First-principles data

Q: What does r2SCAN+rVV10 give for Sr4AsPBr2 (P2/m, no. 10)?
A: The rms displacement at 298 K (P, a) is 0.095 Å, the rms displacement at 298 K (P, b) is 0.095 Å, the rms displacement at 298 K (P, c) is 0.113 Å, the rms displacement at 298 K (Br, a) is 0.141 Å, the rms displacement at 298 K (Br, b) is 0.139 Å and the rms displacement at 298 K (Br, c) is 0.122 Å.

Task: estimate the r2SCAN+rVV10 result for CuMg2InSe4 (Cm).
Answer: rms displacement at 298 K (Cu, a) 0.160 Å, rms displacement at 298 K (Cu, b) 0.148 Å, rms displacement at 298 K (Cu, c) 0.170 Å, rms displacement at 298 K (Mg, a) 0.139 Å, rms displacement at 298 K (Mg, b) 0.132 Å and rms displacement at 298 K (Mg, c) 0.137 Å

Task: estimate the r2SCAN+rVV10 result for NaNdSe2 (R-3m, no. 166).
Answer: rms displacement at 298 K (Na, c) 0.131 Å, rms displacement at 298 K (Na, perpendicular to c) 0.145 Å, rms displacement at 298 K (Nd, c) 0.111 Å, rms displacement at 298 K (Nd, perpendicular to c) 0.086 Å, rms displacement at 298 K (Se, c) 0.101 Å and rms displacement at 298 K (Se, perpendicular to c) 0.095 Å

Q: What does DFT-r2SCAN give for KZn2(BO3)Cl2 (R32, no. 155)?
A: The rms displacement at 298 K (K, c) is 0.219 Å, the rms displacement at 298 K (K, perpendicular to c) is 0.180 Å, the rms displacement at 298 K (Zn, c) is 0.149 Å, the rms displacement at 298 K (Zn, perpendicular to c) is 0.095 Å, the rms displacement at 298 K (B, c) is 0.149 Å and the rms displacement at 298 K (B, perpendicular to c) is 0.085 Å.

Task: estimate the DFT-r2SCAN result for monoclinic double perovskite Sr2HoNbO6.
Answer: rms displacement at 298 K (Nb, a) 0.058 Å, rms displacement at 298 K (Nb, b) 0.058 Å, rms displacement at 298 K (Nb, c) 0.058 Å, rms displacement at 298 K (O, a) 0.089 Å, rms displacement at 298 K (O, b) 0.093 Å and rms displacement at 298 K (O, c) 0.091 Å

Task: estimate the r2SCAN+rVV10 result for ordered YAgTe1.5Se0.5 (Cm, no. 8).
Answer: rms displacement at 298 K (Te, a) 0.116 Å, rms displacement at 298 K (Te, b) 0.105 Å, rms displacement at 298 K (Te, c) 0.110 Å, rms displacement at 298 K (Se, a) 0.094 Å, rms displacement at 298 K (Se, b) 0.130 Å and rms displacement at 298 K (Se, c) 0.108 Å

Task: estimate the DFT-r2SCAN result for PdInF6 (P-1, no. 2).
Answer: rms displacement at 298 K (F, a) 0.122 Å, rms displacement at 298 K (F, b) 0.126 Å and rms displacement at 298 K (F, c) 0.133 Å

Task: estimate the DFT-r2SCAN result for CuCoSnS4 (Imma).
Answer: rms displacement at 298 K (Sn, a) 0.084 Å, rms displacement at 298 K (Sn, b) 0.074 Å, rms displacement at 298 K (Sn, c) 0.076 Å, rms displacement at 298 K (S, a) 0.075 Å, rms displacement at 298 K (S, b) 0.078 Å and rms displacement at 298 K (S, c) 0.075 Å